Computed values

When the aqueous cleavage of the Si-O bond of Si(OH)3-OSiH3 (a cluster model of SiO2) by H3PO4 (4 further explicit waters, etchant at 1 mol/L, an alternative to the lowest path found, associative path) is calculated with r2SCAN-D4/SMD//B3LYP-D4 (remark: this method missed its lab check), the Gibbs free energy barrier at 25 °C (largest rise from the reactants or any preceding minimum) is 72.6 kJ mol⁻¹.
We ran PBE0-D3(BJ)/SMD//B3LYP-D4 on the aqueous cleavage of the Ti-N bond of Ti(NH2)3-NHTi(NH2)3 (a cluster model of a nitrogen-rich nitride of Ti) by HO2⁻ (keeping its O-O bond) (with 3 extra explicit water molecules and 1 M etchant, route where the new group first attaches to the metal) (remark: this method missed its lab check; the metal has fewer neighbors than in many solids, so may react far more easily than its film; the metal may hold too few waters; ωB97M-V's barriers on metals are below measured ones; forms with a further bridge, which can be much lower, were left out) and found that its Gibbs free energy barrier at 25 °C (largest rise from the reactants or any preceding minimum) is 37.0 kJ mol⁻¹ and its per-bond log10 TST rate (rate in s⁻¹) for 1 M etchant at T = 25 °C is 6.3.